Compound & Symmetry & Theory & Im ε$_{inter}$ at ħω = 0.5 eV & Im ε$_{inter}$ at ħω = 0.75 eV & Im ε$_{inter}$ at ħω = 1 eV & Im ε$_{inter}$ at ħω = 1.25 eV & Im ε$_{inter}$ at ħω = 1.5 eV & Im ε$_{inter}$ at ħω = 2 eV \\
\hline
Mg3Ag3Au2 & Pmmm & r2SCAN & 93 & 40 & 29 & 22 & 17 & 6.7 \\